First-principles data

r2SCAN+rVV10 predicts that the reaction GeH3C4H9(g) → GeH2C4H9* + H* (dissociative adsorption) at the two atoms of one dimer (bare Si and bare Si) on H-terminated Si(001)-2×1 (except at the reaction site) (simulation box cross-sectional area: 2.36 nm2) (remark: its k-points omit Γ, so the gap may be too wide) has a calculated pre-reaction bandgap of the thin slab with surface states included of 1.17 eV, a calculated band gap of the thin slab at the transition state (surface states included) of 1.53 eV and a calculated thin-slab band gap including surface states with the products adsorbed of 1.97 eV.

RPBE at r2SCAN's lattice gives a F interstitial defect in low quartz (silica) (charge state 0, C1 symmetry) a F–Si bond length at the defect of 1.694 angstrom.